First-principles data

Q: What does r2SCAN on r2SCAN+rVV10 geometries give for a surface O atom (bonded to Hf, and to Hf of the adsorbate; 0.3 Å above the adsorbate-free surface's top heavy atom) beside the adsorbed product of the step O-H* + O-Hf(NMe2)3* → (O)2Hf(NMe2)2* + HNMe2 (earlier: Hf(NMe2)4 binds at O-H and loses NMe2 as HNMe2) on hydroxylated monoclinic HfO2(-111) surface (2.3 terminal OH/nm², 2.3 bridging OH/nm²) (θ = 0.76 nm⁻²) (remark: the product may have lower forms)?
A: The initial-state Bader charge of O (no core hole) is -1.22 e and the final-state partial charge on O from Bader analysis, including the charge of the core hole is -0.73 e.

Q: What does optB88-vdW//rev-vdW-DF2 give for CCC bound to the Si-terminated (210) face of TiSi (unit cell with b < c < a) (remark: the same calculation in rev-vdW-DF2 missed its lab check)?
A: The energy of formation from CH4(g) and H2(g) is 4.84 eV.

Task: estimate the LAK on r2SCAN+rVV10 geometries result for 2H-stacked MoSe2 (P63/mmc) in which phosphorus substitutes for 1.56% of the selenium atoms (impurity density 5.0×10²⁰ cm⁻³) (bulk layered material, ordered neutral dopants, lattice constants fixed at pristine r2SCAN+rVV10 values, SOC neglected) (remark: not checked against measurements).
Answer: P contribution to the conduction band minimum 0.2 % and exchange splitting of the conduction band minimum (minority minus majority spin) 0.002 eV

Task: estimate the optB88-vdW on rev-vdW-DF2 geometries result for an ordered monolayer of the carboxylic acid C11H5F17O2 (R-COOH → RCOO* + ½ H2, R = 1H,1H,2H,2H-perfluorodecyl) on clean Ru(0001) single-crystal surface (1-molecule cell, 2.27 molecules/nm²) (remark: not checked against measurements; noisy by about 0.05 eV).
Answer: bare-substrate work function 5.32 eV

Q: What does r2SCAN meta-GGA give for Zn at the Cu/TaN coincidence phase boundary, (111) plane of Cu against the N-terminated (0001) plane of WC-type TaN (0.66 nm² of interface per solute atom, surface cell ratio 4:3, relative rotation 30°, residual TaN strain -0.6% / -0.6%) (remark: this method missed its lab check; an idealized interface, with no sites tried inside the TaN; the fracture surfaces are metastable)?
A: The change in Griffith work of interfacial separation per solute atom (Rice-Wang, negative if embrittling), solute on the TaN fracture surface is 0.20 eV and the shift in the work of separation per unit interface area due to segregation, for cleavage leaving the solute on TaN is 0.05 J m-2.

Q: What does LAK with a full core hole on r2SCAN geometries give for the O atom (of those within 4 Å) whose 1s level changes most at an O vacancy (charge 0) in amorphous InGaZnO4 (remark: such values missed their lab check; a learned potential made the glass; some sites may ionize in a larger cell; some sites include a lasting rearrangement of the glass)?
A: The shift of the centroid of the O K-edge absorption (relative to the same atom without the defect, mean over the 5 sites where it's bonded to 1 In, 1 Ga and 2 Zn) is -0.22 eV and the shift in the centre of gravity of the O K-edge absorption with respect to the same atom in the absence of the defect, mean across the 4 sites with 1 In and 3 Zn bonded neighbours is -0.29 eV.

Q: What does r2SCAN+rVV10//rev-vdW-DF2 give for Rh(cod)Cp adsorbed on Rh(111) precovered with 3.8 NH per nm² (1.57 nm² cell, cod: 1,5-cyclooctadiene) (remark: the same calculation in rev-vdW-DF2 missed its lab check on clean surfaces; the slab's lower magnetic state isn't used; it binds differently on the clean surface)?
A: The E_ads − E_ads(clean surface), positive if weaker is 0.70 eV.

Task: estimate the ωB97M-V//ωB97X-D3(BJ) result for the gas-phase dissociative electron attachment e⁻ + MoOF3 → MoF3 + O⁻ (remark: not checked against measurements).
Answer: 0 K thermochemical threshold energy 4.33 eV

Task: estimate the ωB97X-V result for the transition state of the gas-phase ligand exchange MoOCl4 + Zn(C2H5)2 → MoO(C2H5)Cl3 + Zn(C2H5)Cl (singlet path).
Answer: forming Zn–Cl bond length 2.50 Å and Mayer bond index for the forming Zn-Cl bond 0.24

Task: estimate the RPBE + Boltzmann transport with electron-phonon scattering result for 4H-elemental silver (P63/mmc).
Answer: a-axis phonon-limited resistivity at 295 K 2.36 μΩ cm, electron-phonon resistivity at 295 K along [001] 2.31 μΩ cm, phonon-limited electrical resistivity at 295 K from the direction-averaged conductivity 2.35 μΩ cm and EMFP at 295 K (ρλ product / phonon-limited resistivity) 38.2 nm

Task: estimate the PBE0-D3(BJ)//ωB97X-D3(BJ) result for the gas-phase dissociative ionization e⁻ + Ru(allyl)Br(CO)2 → RuBr(CO)2⁺ + allyl + 2 e⁻ (remark: not checked against measurements).
Answer: 0 K thermochemical threshold energy 10.93 eV

Q: What does HSE06 on r2SCAN geometries give for an O atom (bonded to 4 In at 2.10 to 2.30 Å) in amorphous In-Ga oxide (In:Ga = 3:1) (defect-free, quenched sample 4) (remark: such values missed their lab check; a learned potential made the glass)?
A: The NQCC C_Q for ¹⁷O is -2.03 MHz.